We ran HSE on the neutral point defect Rh_Ir in Ir2RhPt (space group P4/mmm) (32-atom cell, μi = μi(pure element)) (remark: doubtful: it includes the strain energy of another functional's geometry) and found that its energy of formation is -0.21 eV.
When In3PSb2 (space group Cm) is calculated with r²SCAN, the shortest interatomic distance is 2.578 angstrom.